Computed values

Compound; Space group; Case; Theory; Remark; Result
ordered Hf0.5Zr0.5O2; Pc; V_{O} center, O site, 2 Hf + 2 Zr neighbours at a mean 2.19 Å, net moment 1 μB at charge -1 and 0 μB at charge -2; DD-r2SCAN; such values missed their lab check; vertical photoionization energy for electron emission from charge state -2 1.39 eV
monoclinic HfO2; P21/c; La on Hf's site next to interstitial H, net spin 0 μB at charge 0 and 1 μB at charge -1; HSE06 hybrid DFT; "one charge is never the lowest (negative U); such energies were too low in their lab check"; vertical photoionization energy for electron emission from charge state -1 1.11 eV
zircon-type HfSiO4; -; H_{i} center, net magnetization 0 μB (q = +1), 1 μB (q = 0); r2SCAN meta-GGA; "one charge is never the lowest (negative U); such energies were too low in their lab check"; "vertical photoionization energy for electron emission from charge state 0 5.21 eV; vertical transition energy for radiative hole capture, initial charge state 0 0.78 eV"
GaN; -; V_{N} center, net magnetization 0 μB (q = +1), 1 μB (q = 0); r2SCAN meta-GGA; "one charge would lose its carrier to a band; such energies were too low in their lab check"; "vertical photoionization energy for electron emission from charge state 0 0.67 eV; vertical transition energy for radiative hole capture, initial charge state 0 1.70 eV"
alpha-quartz SiO2; P3221; F on O's site, net spin 0 μB at charge +1 and 1 μB at charge 0; DD-r2SCAN; "one charge is never the lowest (negative U); such values missed their lab check"; "vertical photoionization energy for electron emission from charge state 0 6.84 eV; vertical transition energy for radiative hole capture, initial charge state 0 3.74 eV"
GaAs; -; nearest-neighbor Si_{Ga}–V_{As} pair, net magnetization 0 μB (q = 0), 1 μB (q = -1); DD-r2SCAN; "the same atoms are lower as another defect; such values missed their lab check"; "vertical photoionization energy for electron emission from charge state -1 0.60 eV; vertical transition energy for radiative hole capture, initial charge state -1 0.75 eV"
monoclinic ZrO2; P2_1/c; Re_{Zr} center, N↑ − N↓ equivalent to 2 μB at q = -1 and 1 μB at q = -2, higher-lying local minimum at q = -2; HISS; "one charge is never the lowest (negative U); a lower electronic state was found; such values missed their lab check"; vertical photoionization energy for electron emission from charge state -2 1.07 eV
Si; -; nearest-neighbor Sb_{Si}–V_{Si} pair, N↑ − N↓ equivalent to 1 μB at q = 0 and 0 μB at q = -1, higher-lying local minimum at q = 0; HISS; "the spin is unsure; may be a broken-symmetry spin state; it has rearranged away from the named sites; a lower electronic state was found; such values missed their lab check"; "vertical photoionization energy for electron emission from charge state -1 0.70 eV; vertical transition energy for radiative hole capture, initial charge state -1 0.72 eV"
4H-SiC; -; F_{C} center, hexagonal C site, spin moment 1 μB in charge state 0 and 0 μB in charge state -1, metastable in charge state 0; DD-r2SCAN; such values missed their lab check; "vertical photoionization energy for electron emission from charge state -1 0.95 eV; vertical transition energy for radiative hole capture, initial charge state -1 2.55 eV"
InGaZnO4; P2/m; Mg on Zn's site next to a vacancy of O, with its cations ordered, on the O site with 3 In + 1 Zn neighbours at a mean 2.12 Å, net spin 1 μB at charge +1 and 0 μB at charge 0, in a metastable form at charge 0; HISS; "one charge is never the lowest (negative U); the pair isn't bound at some charges; such values missed their lab check"; "vertical photoionization energy for electron emission from charge state 0 1.92 eV; vertical transition energy for radiative hole capture, initial charge state 0 2.12 eV"
wurtzite AlN; P63mc; Si on Al's site, net spin 1 μB at charge 0 and 0 μB at charge -1; HISS; "one charge is never the lowest (negative U); such values missed their lab check"; "vertical photoionization energy for electron emission from charge state -1 2.73 eV; vertical transition energy for radiative hole capture, initial charge state -1 3.89 eV"
β-Si3N4; -; Sb_{N} center, at the N site with 3 Si neighbors (average distance 1.74 Å), spin moment 0 μB in the -2 charge state and 1 μB in the -3 charge state; r2SCAN meta-GGA; "it has rearranged away from the named sites; one charge is never the lowest (negative U); such energies were too low in their lab check"; "vertical photoionization energy for electron emission from charge state -3 1.48 eV; vertical transition energy for radiative hole capture, initial charge state -3 3.51 eV"